Task: estimate the DFT (r2SCAN) result for a Ga atom (bonded to 5 O; 2.41 Å from the defect) at interstitial H (charge -1; as a hydroxyl; nearest metals Ga at 2.4 Å, Ga at 2.7 Å, In at 2.7 Å, Ga at 2.8 Å and Ga at 3.1 Å) in amorphous indium gallium zinc oxide with an atomic ratio of In:Ga:Zn = 2:1:1 (remark: not checked against measurements; a learned potential made the glass; the structure isn't a minimum in HSE06; it may ionize in a larger cell; metals trap two of the electrons, and in HSE06 such forms are almost never as stable as charge +1; without the cell's charged background, about 0.2 eV higher per unit of positive charge; with the core hole its sign may differ).
Answer: ΔEB(Ga 1s, initial state) with respect to the pristine-film Ga average 0.18 eV and initial-state Ga 1s core-level shift (CLS) from the same atom's binding energy in the pristine structure -0.08 eV

Task: estimate the DFT (r2SCAN) result for a Ga atom (neighbours O at 1.96, 1.97, 2.00 and 2.01 Å; H at 1.58 Å; nearest metal Zn at 2.93 Å; 1.58 Å from the defect) at interstitial H (charge -1; as H on metal; nearest metals Ga at 1.6 Å, In at 2.7 Å, Ga at 2.7 Å, Ga at 2.9 Å and Zn at 2.9 Å) in amorphous InGaZnO4 of low density (5.24 g/cm³) (remark: not checked against measurements; a learned potential made the glass; usually not the lowest form at this charge; without the cell's charged background, about 0.2 eV higher per unit of positive charge; with the core hole its sign may differ).
Answer: ΔEB(Ga 1s, initial state) with respect to the pristine-film Ga average 0.14 eV and initial-state Ga 1s core-level shift (CLS) from the same atom's binding energy in the pristine structure -0.44 eV

Task: estimate the DFT (r2SCAN) result for a Ga atom (bonded to 4 O; 3.74 Å from the defect) at an O vacancy (charge 0; the missing O was bonded to 3 Ga; nearest metals Ga at 1.5 Å, Ga at 1.7 Å, Ga at 2.2 Å, Ga at 3.3 Å and Ga at 3.5 Å) in amorphous Ga2O3 (remark: not checked against measurements; a learned potential made the glass; with the core hole its sign may differ).
Answer: ΔEB(Ga 1s, initial state) with respect to the pristine-film Ga average 0.03 eV and initial-state Ga 1s core-level shift (CLS) from the same atom's binding energy in the pristine structure -0.05 eV

Q: What does DFT (r2SCAN) give for a Ga atom (bonded to 4 O; 3.67 Å from the defect) at an O vacancy (charge +2; the missing O was bonded to 3 Ga; nearest metals Ga at 2.3 Å, Ga at 2.6 Å, Ga at 2.8 Å, Ga at 2.8 Å and Zn at 2.9 Å) in amorphous In-Ga-Zn oxide (In:Ga:Zn = 1:3:2) (remark: not checked against measurements; a learned potential made the glass; without the cell's charged background, about 0.2 eV higher per unit of positive charge; with the core hole its sign may differ)?
A: The ΔEB(Ga 1s, initial state) with respect to the pristine-film Ga average is 0.30 eV and the initial-state Ga 1s core-level shift (CLS) from the same atom's binding energy in the pristine structure is 0.19 eV.